CdZn₂Mg₃Te₆ in No. 157 / LDA (remark: doubtful: it includes the strain energy of another functional's geometry) / energy of mixing from MgZnTe2 and MgCdTe2 in the P3m1 structure: -3.691 meV/atom